Calculated properties

When PtNiS4 in P-1 is calculated with r²SCAN+D3(BJ), the DOS within ~0.4 eV of EF is 0.293 states/eV per atom, the G_VRH is 34.08 GPa, the E_Hill is 83.75 GPa and the Poisson's ratio from the Hill-averaged bulk and shear moduli is 0.229.